First-principles data

Q: What does DFT-r2SCAN give for Fe5 Mo1 Ti6 in Cmmm, no. 65?
A: The titanium 3d occupation number per atom is 2.9, the band center ε_3d − E_F of occupied Ti states is -1.79 eV, the molybdenum 4d occupation number per atom is 5.6, the band center ε_4d − E_F of occupied Mo states is -1.77 eV, the iron 3d occupation number per atom is 6.9 and the band center ε_3d − E_F of occupied Fe states is -1.95 eV.

Task: estimate the DFT-r2SCAN result for Ac2 Ag1 O8 Os1 in P-1, no. 2.
Answer: osmium 5d occupation number per atom 4.7, band center ε_5d − E_F of occupied Os states -6.47 eV, oxygen 2p occupation number per atom 4.7 and band center ε_2p − E_F of occupied O states -3.21 eV

Task: estimate the DFT-r2SCAN result for Au6 Mn2 Rh1 in C2/m, no. 12.
Answer: manganese 3d occupation number per atom 5.4, band center ε_3d − E_F of occupied Mn states -3.41 eV, rhodium 4d occupation number per atom 8.6, band center ε_4d − E_F of occupied Rh states -1.94 eV, gold 5d occupation number per atom 9.7 and band center ε_5d − E_F of occupied Au states -4.65 eV

Q: What does DFT-r2SCAN give for B1 Pd3 in P6_322, no. 182?
A: The palladium 4d occupation number per atom is 9.2, the band center ε_4d − E_F of occupied Pd states is -3.11 eV, the boron 2p occupation number per atom is 2.3 and the band center ε_2p − E_F of occupied B states is -4.90 eV.

Q: What does DFT-r2SCAN give for F6 Ga1 Rb2 Tl1 in Fm-3m, no. 225?
A: The rubidium 4p occupation number per atom is 6.0, the occupied Rb 4p band center relative to the valence band maximum is -9.28 eV, the thallium 6s occupation number per atom is 1.8, the occupied Tl 6s band center relative to the valence band maximum is -1.97 eV, the thallium 6p occupation number per atom is 0.4 and the occupied Tl 6p band center relative to the valence band maximum is -3.93 eV.

Q: What does DFT-r2SCAN give for Al7 Rh1 in Fm-3m, no. 225?
A: The rhodium 4d occupation number per atom is 8.5, the band center ε_4d − E_F of occupied Rh states is -2.96 eV, the aluminum 3p occupation number per atom is 2.1 and the band center ε_3p − E_F of occupied Al states is -4.56 eV.

Task: estimate the r2SCAN+rVV10 result for diamminedichlorocadmium in C2/m, no. 12.
Answer: cadmium 4d occupation number per atom 10, occupied Cd 4d band center relative to the valence band maximum -6.33 eV, nitrogen 2p occupation number per atom 4.4, occupied N 2p band center relative to the valence band maximum -4.94 eV, hydrogen 1s occupation number per atom 0.4 and occupied H 1s band center relative to the valence band maximum -6.16 eV

Q: What does r2SCAN+rVV10 give for C6H18I6N2Pb in P2_1/c, no. 14?
A: The lead 6p occupation number per atom is 1.6, the occupied Pb 6p band center relative to the valence band maximum is -3.19 eV, the carbon 2p occupation number per atom is 3.0, the occupied C 2p band center relative to the valence band maximum is -5.51 eV, the iodine 5p occupation number per atom is 5.3 and the occupied I 5p band center relative to the valence band maximum is -1.30 eV.

Task: estimate the r2SCAN+U+rVV10 result for Cl9 Cr2 Rb1 Tl3 in P-3m1, no. 164.
Answer: rubidium 4p occupation number per atom 6.0, occupied Rb 4p band center relative to the valence band maximum -10.91 eV, thallium 6s occupation number per atom 2.0, occupied Tl 6s band center relative to the valence band maximum -4.84 eV, thallium 6p occupation number per atom 0.7 and chromium 3d occupation number per atom 4.5

Q: What does DFT-r2SCAN give for Au2 Ni1 Sr6 in R-3, no. 148?
A: The nickel 3d occupation number per atom is 9.2, the band center ε_3d − E_F of occupied Ni states is -1.24 eV, the gold 5d occupation number per atom is 9.9 and the band center ε_5d − E_F of occupied Au states is -4.83 eV.

Task: estimate the r2SCAN+rVV10 result for La3YBi4 in Cmmm.
Answer: bismuth 6p occupation number per atom 3.8 and band center ε_6p − E_F of occupied Bi states -1.84 eV

Q: What does DFT-r2SCAN give for Ba1 Ga1 Mg2 Pt1 in P4/mmm, no. 123?
A: The barium 5p occupation number per atom is 6.0, the band center ε_5p − E_F of occupied Ba states is -14.34 eV, the platinum 5d occupation number per atom is 9.3, the band center ε_5d − E_F of occupied Pt states is -4.05 eV, the gallium 4s occupation number per atom is 1.5 and the band center ε_4s − E_F of occupied Ga states is -6.54 eV.

Q: What does DFT-r2SCAN give for V12Sn3Ge in Pmmm?
A: The germanium 4s occupation number per atom is 1.4, the band center ε_4s − E_F of occupied Ge states is -9.51 eV, the germanium 4p occupation number per atom is 3.3 and the band center ε_4p − E_F of occupied Ge states is -3.58 eV.

Q: What does DFT-r2SCAN give for Ag2Zn3Ga8 in Cmmm?
A: The gallium 4p occupation number per atom is 2.2 and the band center ε_4p − E_F of occupied Ga states is -3.86 eV.

Task: estimate the r2SCAN+rVV10 result for C18H13Br3N2O in P-1.
Answer: carbon 2p occupation number per atom 2.7, occupied C 2p band center relative to the valence band maximum -5.20 eV, hydrogen 1s occupation number per atom 0.7, occupied H 1s band center relative to the valence band maximum -6.02 eV, oxygen 2p occupation number per atom 4.6 and occupied O 2p band center relative to the valence band maximum -3.49 eV

Task: estimate the DFT-r2SCAN result for Eu1 La3 O14 Zr4 in R-3m, no. 166.
Answer: europium 4f occupation number per atom 6.2, occupied Eu 4f band center relative to the valence band maximum -0.81 eV, zirconium 4d occupation number per atom 1.7, occupied Zr 4d band center relative to the valence band maximum -2.90 eV, oxygen 2p occupation number per atom 4.9 and occupied O 2p band center relative to the valence band maximum -1.88 eV